Simulation summary

A 2D sheet of In2SSe was studied in DFT-r2SCAN, where its lowest zone-centre optic mode frequency (negative when imaginary) equals 41.83 cm-1. CdHgSe2 (P-4m2) was studied in Stillinger-Weber (force field) (remark: without LO-TO splitting), where its highest Γ-point phonon frequency equals 243 cm-1.